Calculated properties

Calculations on chalcopyrite ZnGeP2 (I-42d) with DD-RSH-CAM yield a calculated width of the largest electronic gap close to EF of 1.849 eV and a calculated HOMO-LUMO gap of 1.849 eV. Experimentally, ZnGeP2 (I-42d) has a band gap of 2.2 eV (chalcopyrite, 0 K, direct).
Calculations on a Zn2RuSc2(110) slab (I4/mmm, tetragonal) (9.1 Å thick film) with r²SCAN yield a N(E) within ~0.2 eV of EF of 0.567 states/eV per atom.